ScIn2AlO6 (space group R3), +1% uniaxial strain along [0001] by GGA-PBEsol → cell volume per atom 11 Å^3/atom
orthorhombic Nb2TaGeO8 (space group Pmm2) by PET-MAD-S 1.6 (machine-learned potential) → cell volume per atom 11 Å^3/atom
monoclinic Na4ZrCO6 (space group C2), (010) in-plane biaxial strain of +3% by GGA-PBE → cell length a 11.47 Å, lattice constant b 5.797 Å, unit-cell parameter c 6.494 Å, mass per unit volume 2.676 g/cm3, ⟨d_NN⟩ 1.843 Å, shortest Na–neighbor distance in the first coordination shell 2.252 Å
trigonal RuPtNiSi6 (space group P3m1) by r2SCAN+rVV10 → density of states within about 0.2 eV of the Fermi energy 0.238 states/eV per atom
tetragonal PbTi2GeO6 (space group P4mm) by rev-vdW-DF2 → electron band mass 1.06 m_0
BaSrZr2O6 (space group Amm2), +0.8% biaxial strain in the (100) plane by HSE06@PBE → theoretical E_gap 5.1 eV
orthorhombic Co2Al13Pb (space group Amm2) by GGA-PBE → cell volume per atom 17 Å^3/atom
rhombohedral InGa4PSb4 (space group R3m) by GGA-PBEsol → cell volume per atom 28 Å^3/atom